Simulation summary

Experiment gives Ge (Fd-3m) a defect level above the valence band of 0.22 eV (for Ni, acceptor) and a defect level below the conduction band of 0.3 eV (for Ni, acceptor). When a Ni<sub>Ge</sub> center in Ge is calculated with DD-RSH-CAM (remark: an unsure finite-size correction; spin-orbit coupling matters here, and is left out; may be too deep; less sure for a partly filled d or f shell; this method missed its lab check), the (0/-) defect level above the top of the valence band is 0.25 eV and the (0/-) defect level below the bottom of the conduction band is 0.46 eV.